First-principles data

vdW-DF-C09 gives Ca3SrPo4 (Pm-3m, no. 221) an electron effective mass m* of 0.30 m_0.
DFT (LDA) gives H3CdSBr3 (P1) (on the lattice of H3CdSI3) an electron effective mass m* of 0.38 m_0.
DFT-PBEsol predicts that SrBa2Br6 (P-62m, no. 189) has an electron effective mass m* of 0.51 m_0.
rVV10 gives C8H6N2O2S4 (P-1, no. 2) (1.5 GPa) an electron effective mass m* of 0.75 m_0.
DFT-r2SCAN gives alpha-magnesium sesquicarbide ((001) in-plane biaxial strain of +1%) an electron effective mass m* of 0.46 m_0.
DFT-PBEsol predicts that GaAlZn4O7 (P6_3/mmc, no. 194) ((0001) in-plane biaxial strain of -1.5%) has an electron effective mass m* of 0.21 m_0.
DFT-PBEsol predicts that CaSrF4 (P4/mmm, no. 123) ((001) in-plane biaxial strain of -1%) has an electron effective mass m* of 0.55 m_0.
DFT-r2SCAN gives barium indate (P2_1/c, no. 14) an electron effective mass m* of 0.43 m_0.
DFT-r2SCAN gives In2BiYO6 (P-6m2, no. 187) an electron effective mass m* of 0.50 m_0.
DFT-HSE06 predicts that CoTaSi (R-3m, no. 166) has an electron effective mass m* of 2.60 m_0.
DFT-PBEsol gives AgScBa2O4 (P4/mmm, no. 123) an electron effective mass m* of 1.63 m_0.
DFT-PBEsol predicts that indium(III) oxide (C2/m, no. 12) (8 GPa) has an electron effective mass m* of 0.14 m_0. In experiments on In2O3 (Ia-3) at ambient pressure, the electron mass is 0.3 m_e (density-of-states).
GFN1-xTB (tight binding) predicts that SnSi5C6 (R3, no. 146) (-1% strain applied along the [0001] axis) has an electron effective mass m* of 0.62 m_0.
DFT-PBEsol predicts that B2PAs (I-42d, no. 122) (+1.6% [001] uniaxial strain, lateral dimensions fixed) has an electron effective mass m* of 0.30 m_0.
DFT-PBEsol predicts that TaSn2Sc3Ca3O14 (P321, no. 150) has an electron effective mass m* of 0.55 m_0.
DFT-PBEsol predicts that Ta4Li3RbO12 (Im-3, no. 204) (remark: doubtful) has an electron effective mass m* of 0.48 m_0.